Simulation summary

| compound | space group | method | remark | result |
|---|---|---|---|---|
| calcium lutetium oxide Ca3Lu4O9 | R32, No. 155 | r2SCAN meta-GGA | - | B0 134 GPa |
| La3TaO7(100) [Cmcm]/Bi4Ge3O12(100) [I-43d] heterojunction | - | r2SCAN+rVV10 with HSE06 band edges | - | valence-band offset (La3TaO7 minus Bi4Ge3O12) 1.72 eV; conduction-band offset (La3TaO7 minus Bi4Ge3O12) 2.06 eV |
| vertical SnO/Mo0.25W0.75Se2 heterostructure of monolayers | - | r2SCAN+rVV10 with HSE06 band edges | this method failed a lab check: barrier for holes | valence-band offset (Mo0.25W0.75Se2 minus SnO) 0.818 eV |
| MgSTe (56.25% Te)/AlPSb (93.75% Sb) interface (substrate: InAs(110)) | - | HSE06 + SOC | - | valence-band offset (MgS0.4375Te0.5625 minus AlP0.0625Sb0.9375) -1.50 eV; calculated Eg(MgS0.4375Te0.5625) 2.82 eV; calculated Eg(AlP0.0625Sb0.9375) 1.42 eV |
| Fm-3m Pd(111) on Cmc21 Si2N2O(100) | - | r2SCAN+rVV10 with HSE06 band edges | this method failed a lab check: a barrier's change between two metals on one substrate | electron injection barrier 4.19 eV; hole injection barrier 2.46 eV |
| P-3m1 PtSe2(0001) on R-3m NaInSe2(11-20) | - | r2SCAN+rVV10 with HSE06 band edges | this method failed a lab check: a barrier's change between two metals on one substrate | electron injection barrier 0.698 eV; hole injection barrier 1.08 eV |
| Immm Nb3B4(001) on I4/mmm CsAuCl3(001) | - | r2SCAN+rVV10 | this method failed a lab check: work of separation | work of separation W_sep 2.63 J/m² |
| Sr3P4(110) [Fdd2]/BaO(100) [Fm-3m] | - | r2SCAN+rVV10 | - | work of separation W_sep 0.528 J/m²; shortest nearest-neighbor distance across the interface 2.43 Å; interface dipole potential step ΔV 1.43 eV |
| Ge/Si0.625Ge0.375 on Ge(001) | - | HSE06 + SOC | - | conduction-band offset (Si0.625Ge0.375 minus Ge) -0.459 eV; valence-band offset (Ge minus Si0.625Ge0.375) 0.346 eV; calculated Eg(Ge) 0.716 eV; calculated Eg(Si0.625Ge0.375) 0.602 eV |
| Ge/GeSn (12.5% Sn) interface (substrate: Ge0.90625Sn0.09375(001)) | - | HSE06 + SOC | - | conduction-band offset (Ge0.875Sn0.125 minus Ge) -0.146 eV; valence-band offset (Ge minus Ge0.875Sn0.125) -0.0787 eV; calculated Eg(Ge) 0.506 eV; calculated Eg(Ge0.875Sn0.125) 0.282 eV |
| CoSi(111) [P213]/Ge2As2Te5(0001) [P-3m1] contact | - | r2SCAN+rVV10 with HSE06 band edges | this method failed a lab check: a barrier's change between two metals on one substrate | electron injection barrier 0.214 eV; hole injection barrier 0.237 eV |
| CaCN2(01-12) [R-3m]/Sb2Te2Se(0001) [R-3m] heterojunction | - | r2SCAN+rVV10 with HSE06 band edges | - | valence-band offset (CaCN2 minus Sb2Te2Se) -0.826 eV; conduction-band offset (CaCN2 minus Sb2Te2Se) 3.82 eV |
| P-3m1 AgScSe2(10-10) on Fd-3m Si(111) | - | r2SCAN+rVV10 with HSE06 band edges | - | valence-band offset (AgScSe2 minus Si) -0.471 eV; conduction-band offset (AgScSe2 minus Si) -0.236 eV |
| Au(100) [Fm-3m]/BaHfN2(001) [P4/nmm], lattice match 2 | - | r2SCAN+rVV10 | - | shortest nearest-neighbor distance across the interface 2.15 Å; interface dipole potential step ΔV 3.03 eV |
| LaCu2(10-11) [P6/mmm]/Ba3V2O8(01-12) [R-3m] | - | r2SCAN+rVV10 | this method failed a lab check: work of separation | work of separation W_sep 0.945 J/m² |
| SrS3 | Aea2 | an estimate of the branch point (r2SCAN) | - | branch-point energy relative to the valence band maximum -0.05 eV |
| CdTe(110) [F-43m]/Na2S(110) [Fm-3m] | - | r2SCAN+rVV10 | - | work of separation W_sep 0.803 J/m²; shortest nearest-neighbor distance across the interface 2.60 Å; interface dipole potential step ΔV 1.67 eV |
| InSb(111)A [F-43m]/MgAl2C2(0001) [P-3m1] | - | r2SCAN+rVV10 | - | work of separation W_sep 0.757 J/m²; shortest nearest-neighbor distance across the interface 2.60 Å; interface dipole potential step ΔV 0.468 eV |
| Sr2Si(001) [Pnma]/CdP2(100) [Pna21] | - | r2SCAN+rVV10 | - | work of separation W_sep 1.08 J/m²; shortest nearest-neighbor distance across the interface 2.58 Å; interface dipole potential step ΔV -1.52 eV |
| InSe(0001) [R3m]/MoTe2(0001) [P63/mmc] | - | r2SCAN+rVV10 | - | work of separation W_sep 0.243 J/m²; shortest nearest-neighbor distance across the interface 3.73 Å; interface dipole potential step ΔV 0.101 eV |
| Ni2B(101) [I4/mcm]/MoP(10-10) [P-6m2] | - | r2SCAN+rVV10 | - | work of separation W_sep 3.55 J/m²; shortest nearest-neighbor distance across the interface 1.98 Å; work function of Ni2B minus that of MoP -0.393 eV |
| In(001) [I4/mmm]/NbB(010) [Cmcm] | - | r2SCAN+rVV10 | - | work of separation W_sep 3.49 J/m²; shortest nearest-neighbor distance across the interface 2.83 Å; work function of In minus that of NbB -0.202 eV |
| YSi2(10-10) [P6/mmm]/La2SiO5(10-1) [P21/c] contact | - | r2SCAN+rVV10 with HSE06 band edges | this method failed a lab check: a barrier's change between two metals on one substrate | electron injection barrier 2.19 eV; hole injection barrier 4.05 eV |
| NbN on Ga2AsSb(001) | - | r2SCAN with HSE06 band edges | this method failed a lab check: a barrier's change between two contacts on one III–V crystal; this method failed a lab check: a barrier's change between two nitrides or other such compounds on Si or Ge | electron injection barrier 0.513 eV; hole injection barrier -0.102 eV |
| Cu2AlBSe4 | I-4 | DD-r2SCANH with spin-orbit coupling | - | Eg^dir − Eg (DD-r2SCANH) 0.00 eV |
| HfZrO4(001) [P-1] [baddeleyite (001)]/CaSb2O6(10-12) [P-31m] heterojunction | - | r2SCAN+rVV10 with HSE06 band edges | - | valence-band offset (HfZrO4 minus CaSb2O6) 0.966 eV; conduction-band offset (HfZrO4 minus CaSb2O6) 1.53 eV |
| FeNi3(100) [Pm-3m]/KAlF4(001) [P4/mbm] | - | r2SCAN+rVV10 | - | shortest nearest-neighbor distance across the interface 3.45 Å; interface dipole potential step ΔV 0.551 eV |
| amorphous Sc0.7Nb0.3O1.8 on 4H-SiC | - | dielectric-dependent PBE0 | a learned potential made the glass | calculated gate dielectric bandgap 5.45 eV |
| Be(10-11) [P63/mmc]/BiInO3(100) [Pna21], lattice match 3 | - | r2SCAN+rVV10 | - | shortest nearest-neighbor distance across the interface 1.56 Å; interface dipole potential step ΔV 0.634 eV |
| Ta2C(0001) [P-3m1]/InSe(0001) [P-6m2] contact | - | r2SCAN+rVV10 with HSE06 band edges | this method failed a lab check: a barrier's change between two metals on one substrate | electron injection barrier 0.540 eV; hole injection barrier 0.561 eV |
| a-Si0.9Ca0.1O1.9/4H-SiC | - | r2SCAN with hybrid band edges | a learned potential made the glass; this method failed a lab check: barrier for electrons | electron barrier height 2.84 eV |
| BeS(110) [F-43m]/Y2Ti2O7(110) [Fd-3m] | - | r2SCAN+rVV10 | - | work of separation W_sep 1.03 J/m²; shortest nearest-neighbor distance across the interface 1.57 Å; interface dipole potential step ΔV 1.55 eV |